First-principles data

| Formula | Space group | Functional | Result |
|---|---|---|---|
| LaZr2Pb | Cmcm | MACE-MPA-0 (machine-learned potential) | VRH shear modulus G 21.95 GPa; Hill Young's modulus EH 58.93 GPa; Hill-averaged Poisson ratio 0.342; longitudinal sound velocity vl (polycrystalline) 3.440 km/s; polycrystalline transverse sound velocity 1.685 km/s; Debye temperature from elastic wave velocities 184.7 K |
| monoclinic MgZnGeO4 | Cm, No. 8 | MACE-MPA-0+D3(BJ) (machine-learned potential) | VRH shear modulus G 57.94 GPa; Hill Young's modulus EH 153.8 GPa; Hill-averaged Poisson ratio 0.328; longitudinal sound velocity vl (polycrystalline) 6.930 km/s; polycrystalline transverse sound velocity 3.509 km/s; Debye temperature from elastic wave velocities 520.2 K |
| trigonal CdZn5S5Se | P3m1, No. 156 | Stillinger-Weber (force field) | VRH shear modulus G 31.94 GPa; Hill Young's modulus EH 84.70 GPa; stiffness matrix element C11 124.6 GPa; stiffness matrix element C12 57.67 GPa; stiffness matrix element C13 57.66 GPa; stiffness matrix element C33 134.9 GPa |
| hexagonal CaIn2Bi2 | P6_3/mmc, No. 194 | HSE | VRH shear modulus G 20.09 GPa; Hill Young's modulus EH 50.78 GPa; stiffness matrix element C11 65.40 GPa; stiffness matrix element C12 22.57 GPa; stiffness matrix element C13 21.87 GPa; stiffness matrix element C33 59.15 GPa |